DFT results

HSE06 run on α-quartz SiO2 (space group P3221), Cr on Si's site, charge -2, spin 2, about C2 symmetry, nucleus: Si with 4 O at 1.56 to 1.65 Å, 3.11 Å from the atom with the most spin, mean of 2 alike (remark: the isotropic part lacks core polarization) finished: ²⁹Si Fermi contact term = -0.51 MHz, anisotropic ²⁹Si hyperfine constant b (A∥ = a + 2b) = -0.54 MHz
DD-PBE0 on HSE06 geometries run on beta-Si₃N₄, point defect Y(Si), charge 0, spin 1/2, about Cs symmetry, nucleus: Si with 4 N at 1.70 to 1.73 Å, 1.73 Å from the atom with the most spin (remark: the isotropic part lacks core polarization) finished: ²⁹Si Fermi contact term = 23.9 MHz, anisotropic ²⁹Si hyperfine constant b (A∥ = a + 2b) = 0.40 MHz
DD-PBE0 on HSE06 geometries run on zinc-blende SiGe (space group F4̄3m), Va(Si)-Hᵢ pair, an ordered alloy, charge 0, spin 1/2, about Cs symmetry, nucleus: Si with 4 Ge at 2.40 to 2.41 Å, 2.4 Å from the atom with the most spin, mean of 2 alike (remark: the isotropic part lacks core polarization) finished: ²⁹Si Fermi contact term = -7.49 MHz, anisotropic ²⁹Si hyperfine constant b (A∥ = a + 2b) = -3.89 MHz
DD-PBE0 on HSE06 geometries run on Si, point defect Osᵢ, charge 0, spin 1, about Td symmetry, nucleus: Si with 4 Si at 2.32 to 2.39 Å and 1 Os at 2.45 Å, 2.45 Å from the atom with the most spin, mean of 4 alike (remark: the isotropic part lacks core polarization) finished: ²⁹Si Fermi contact term = -8.21 MHz, anisotropic ²⁹Si hyperfine constant b (A∥ = a + 2b) = 4.89 MHz